First-principles data

compound & symmetry & functional & remark & mixing energy relative to Y2O2Te and Y2O2Se in the I4/mmm structure [meV atom⁻¹] \\
\hline
Y4O4TeSe & #65 & HSE & doubtful: it includes the strain energy of another functional's geometry & 5.799 \\